DFT results

## bare (100)-oriented germanium surface with asymmetric dimers in a primitive (2×2) pattern, surface Ge atom (bonded to 3 Ge, and to Cl of the adsorbate; 0.5 Å below the adsorbate-free surface's top heavy atom) beside reacted Si2Cl6 (split into Cl5Si2 (on Ge) and Cl (on Ge)), coverage 0.78 per nm²
HSE06 ΔSCF on r2SCAN+rVV10 geometries results
remark: its lab check passed, but had no case like this; a 3p hole stands in for the 3d one; other products may be lower
core-level Ge 3d5/2 binding energy (from the vacuum level of the adsorbate-free surface, calibrated to one measured line): 34.38 eV
core-level Ge 3d5/2 binding-energy shift (relative to the substrate's own line): 0.56 eV

## clean c-TaN(100) with a distorted structure, Ge atom (in Cl2Ge; bonded to 2 Cl, and to Ta of the surface) of reacted GeCl4 (split into Cl2Ge (on Ta) and 2 × Cl (on Ta)), coverage 0.65 per nm²
RPBE ΔSCF on r2SCAN+rVV10 geometries results
remark: its lab check passed, but had no case like this; the thin slab distorts; the surface is metastable, as it has a lower form; the slab is probably too thin, so it may be 0.4 eV off; a 3p hole stands in for the 3d one; other products may be lower
core-level Ge 3d5/2 binding energy (from the Fermi level, calibrated to one measured line): 29.58 eV

## pristine Al(111), Ge atom (in GeH3; bonded to 3 H, and to Al of the surface) of the adsorbed product of the step GeH4 → GeH3* + H*, coverage 0.91 per nm²
PBEsol ΔSCF on r2SCAN+rVV10 geometries results
remark: its lab check passed, but had no case like this; a 3p hole stands in for the 3d one; the product may have lower forms
core-level Ge 3d5/2 binding energy (from the Fermi level, calibrated to one measured line): 29.20 eV

## bare Si0.5Ge0.5(100), with buckled dimers (p(2×2)), surface Ge atom (bonded to 2 Si and Ge, and to Al of the adsorbate; 0.3 Å below the adsorbate-free surface's top heavy atom) beside intact adsorbed AlMe2Cl, coverage 0.82 per nm²
PBEsol ΔSCF on r2SCAN+rVV10 geometries results
remark: its lab check passed, but had no case like this; one random arrangement of the alloy; a 3p hole stands in for the 3d one; at best metastable, as a reacted form is lower
core-level Ge 3d5/2 binding energy (from the vacuum level of the adsorbate-free surface, calibrated to one measured line): 33.71 eV
core-level Ge 3d5/2 binding-energy shift (relative to the substrate's own line): -0.22 eV

## pristine Pt(111), Ge atom (in GeH3; bonded to 3 H, and to Pt of the surface) of the adsorbed product of the step GeH4 → GeH3* + H*, coverage 0.94 per nm²
RPBE ΔSCF on r2SCAN+rVV10 geometries results
remark: its lab check passed, but had no case like this; the program warned about the relaxation's electronic state; a 3p hole stands in for the 3d one; the product may have lower forms
core-level Ge 3d5/2 binding energy (from the Fermi level, calibrated to one measured line): 28.94 eV